* rock-salt MgO, Ga(Mg)–H(i) center, charge +1, spin 1/2, about C4v symmetry, nucleus: Mg with 6 O at 2.08 to 2.12 Å, 4.46 Å from the atom with the most spin, mean of 4 alike: HSE06 hybrid DFT (remark: this charge is never the stable one) magnesium-25 quadrupole coupling constant eQV_zz/h -1.07 MHz, asymmetry parameter η 0.70, Voronoi spin population of the atom 0.006 electrons, l = 0 projected spin population in the atom's PAW sphere 0.001 electrons, local p-channel spin population (PAW-sphere projection) 0.001 electrons, d contribution to the site's PAW-sphere spin magnetisation 0.001 electrons